Computed values

With DFT-LDA, we obtain for Li1 Mg3 O4 Rb1 in Cm a mean electron effective mass of 0.36 m_e.
With DFT (PBEsol), we obtain for Se3 Ta2 in P21/m (-2.4% biaxial strain in the (100) plane) a lowest optical phonon at the zone centre (negative if imaginary) of 83.14 cm⁻¹.
Calculations on Co4Al3Si in Im-3m with PET-OMat-S (machine-learned potential) yield a transverse speed of sound in a polycrystal of 3.553 km/s and an elastic Debye temperature of 527.1 K.
With DFT (PBEsol), we obtain for Ir1 Ru1 W2 in I4/mmm (remark: without LO-TO splitting) a highest zone-center phonon frequency of 210 cm-1.
Calculations on Ge1 Rb2 S4 Zn1 in I-42m (on the lattice of Rb2ZnGeSe4) with HSE06 hybrid DFT yield a mean distance to the nearest neighbour of 2.550 Å and a mean distance from the S site to its 2 nearest neighbours of 2.359 Å.
Calculations on Ag2 Ga1 In1 Te4 in I-4 (at 8 GPa) with PBEsol+D3(BJ) yield a volume of 26.9 Å³/atom.
Calculations on Cs1 Hg1 Rb1 Te1 in F-43m with DFT (PBEsol) yield a bulk modulus of 14 GPa.
Calculations on Hf2V3Cu in R-3m (on the lattice of Hf2V3Pt) with r2SCAN meta-GGA yield a density of states within about 0.2 eV of the Fermi level of 1.055 states/eV per atom, a Drude plasma energy (mean over directions) of 3.530 eV, a Drude plasma energy (in the basal plane) of 3.544 eV, a Drude plasma energy (along c) of 3.501 eV, a resistivity times mean free path, ρλ (mean over directions) of 11.17 10⁻¹⁶ Ω m² and a resistivity times mean free path, ρλ (in the basal plane) of 11.01 10⁻¹⁶ Ω m².